Simulation summary

zinc on the aluminum site near the interface of a-Al2O3 on a-In3GaZn2O8, within a-Al2O3, 0.7 Å beyond interface 2, first shell of 5 O | HSE06 (remark: one site in one model; the glass itself may hold the carrier; this method missed its lab check) | (0/-1) charge transition level above the VBM of amorphous In3GaZn2O8: 0.18 eV | (0/-1) charge transition level below the CBM of amorphous In3GaZn2O8: 2.08 eV | (0/-1) charge transition level above the VBM of amorphous Al2O3: 0.66 eV | (0/-1) charge transition level below the CBM of amorphous Al2O3: 4.78 eV
interstitial O near the interface of amorphous HfO2 on amorphous In3GaZn2O8, 1.0 Å into the amorphous HfO2 from interface 1, bonded to 2 Hf + 1 O + 1 Zn at charge +2, bonded to 1 Hf + 1 In + 1 Zn at charge -2 | HISS (remark: one site in one model; the glass itself may hold the carrier; includes a wider rearrangement of the stack; the defect moves or rebonds away from this site; not converged with the cell's size; the same calculation in HSE06 missed its lab check) | (+2/+1) charge transition level above the VBM of amorphous In3GaZn2O8: 0.59 eV